Simulation summary

initially bare monoclinic ZrO2(-111), after replacing 0.8 O per nm² by 2 F each, 1.33 nm² cell
functional: r2SCAN+rVV10
remark: from a provisional projection
mean ICOHP per F-Zr bond, added F with 1 Zr neighbors: -4.49 eV
average covalent bond order ICOBI between F and Zr for newly added F bonded to 1 Zr: 0.52